Calculated properties

When Si3CO8 [C2] is calculated with hybrid DFT (HSE06), the mixing enthalpy with respect to P1 SiO2 and P1 CO2 is 45.58 meV atom⁻¹.